Crystal & Symmetry & System & Functional & Result & measured \\
\hline
PbTlI3 & Pm-3m, cubic & at 6 GPa & PBE & lowest zone-center optical phonon frequency (negative if imaginary) -51.74 cm-1 & - \\
perovskite ZrBaS3 & - & +2% (100) biaxial strain & PBEsol & lowest zone-center optical phonon frequency (negative if imaginary) 46.20 cm-1 & - \\
alpha-quartz SiO2 & P3221 & +2.4% biaxial strain in the (0001) plane & PBEsol & lowest zone-center optical phonon frequency (negative if imaginary) 105.5 cm-1; average high-frequency dielectric constant 2.421; isotropically averaged refractive index n(λ → ∞) 1.556; refractive index difference n_e − n_o 0.002 & unstrained SiO2 (quartz, P3121): refractive index 1.54 (rounded), size of the birefringence 0.009 (amethyst quartz); unstrained SiO2 (α-quartz, P3121): electronic permittivity 2.4 \\
CdCu2GeSe4 & I-42m, tetragonal & - & SevenNet-l3i5+D3(BJ) (machine-learned potential) & lowest zone-center optical phonon frequency (negative if imaginary) 39.59 cm-1 & - \\
CdHg2SeTe2 & P3m1 & +5.4% shear strain between [1-100] and [11-20] & PBE & lowest zone-center optical phonon frequency (negative if imaginary) 19.76 cm-1 & - \\
NaBiO2 & C2/m & - & MACE-MPA-0 (machine-learned potential) & lowest zone-center optical phonon frequency (negative if imaginary) -68.95 cm-1 & - \\
half-Heusler BiPtY & - & (111) in-plane biaxial strain of -4.5%, no out-of-plane cell relaxation & PET-OMat-S (machine-learned potential) & lowest zone-center optical phonon frequency (negative if imaginary) 124.6 cm-1 & - \\
theophrastite (H2NiO2) & - & +0.75% (0001) biaxial strain & r2SCAN+rVV10 & lowest zone-center optical phonon frequency (negative if imaginary) 328.5 cm-1 & - \\
1T-HfSe2 & - & - & PBE+D3(BJ) & lowest zone-center optical phonon frequency (negative if imaginary) 98.15 cm-1 & - \\
PdPtSi & P-62m, hexagonal & - & PBE & lowest zone-center optical phonon frequency (negative if imaginary) 47.55 cm-1 & - \\
Sb3AlAs4 & Pmm2 & - & SevenNet-l3i5 (machine-learned potential) & lowest zone-center optical phonon frequency (negative if imaginary) 37.95 cm-1 & - \\
TiZrMg2O6 & I4/m, tetragonal & - & PBEsol & lowest zone-center optical phonon frequency (negative if imaginary) -266.3 cm-1; average high-frequency dielectric constant 5.465; isotropically averaged refractive index n(λ → ∞) 2.338; refractive index difference n_e − n_o 0.002 & - \\
Bi2O2Se & I4/mmm, tetragonal & [001] axis strained uniaxially by -1.6% & PBE+D3(BJ) & lowest zone-center optical phonon frequency (negative if imaginary) 55.87 cm-1 & - \\
alpha-GeTe & R3m & -0.75% biaxial strain in the (0001) plane & PET-OMat-S (machine-learned potential) & lowest zone-center optical phonon frequency (negative if imaginary) 105.3 cm-1 & - \\
CaK2H2Cl2 & P4/mmm, tetragonal & - & PBE+D3(BJ) & lowest zone-center optical phonon frequency (negative if imaginary) 52.40 cm-1 & - \\
GaIn2B2P5 & R3m, rhombohedral & - & PET-OMat-S (machine-learned potential) & lowest zone-center optical phonon frequency (negative if imaginary) 43.97 cm-1 & - \\
MgCdZn2Te4 & P3m1 & - & MACE-MPA-0 (machine-learned potential) & lowest zone-center optical phonon frequency (negative if imaginary) 26.03 cm-1 & - \\
SrLi4Se2I2 & P4/mmm, tetragonal & - & PBEsol & lowest zone-center optical phonon frequency (negative if imaginary) 23.17 cm-1; average high-frequency dielectric constant 4.097; isotropically averaged refractive index n(λ → ∞) 2.024; refractive index difference n_e − n_o 0.042 & - \\
Al3NiRhCo & P3m1, trigonal & - & SevenNet-0 (machine-learned potential) & lowest zone-center optical phonon frequency (negative if imaginary) 123.9 cm-1 & - \\
TiZrSr2O6 & I4/m, tetragonal & +1% [001] uniaxial strain, lateral dimensions fixed & PBEsol & lowest zone-center optical phonon frequency (negative if imaginary) 21.28 cm-1; average high-frequency dielectric constant 5.383; isotropically averaged refractive index n(λ → ∞) 2.320; refractive index difference n_e − n_o 0.013 & - \\
La2O2S & P-3m1, trigonal & with the lattice vectors of Ho2O2S & MACE-MPA-0 (machine-learned potential) & lowest zone-center optical phonon frequency (negative if imaginary) 120.0 cm-1 & - \\
Si3C & R3m, rhombohedral & - & r2SCAN & lowest zone-center optical phonon frequency (negative if imaginary) 160.6 cm-1 & - \\
PtS2 & P-3m1, trigonal & +0.8% (0001) biaxial strain & GFN1-xTB (tight binding) & lowest zone-center optical phonon frequency (negative if imaginary) -216.9 cm-1 & - \\
t-Te & - & +2% [11-20] uniaxial strain, lateral dimensions fixed & PBE+D3 & lowest zone-center optical phonon frequency (negative if imaginary) 77.84 cm-1 & - \\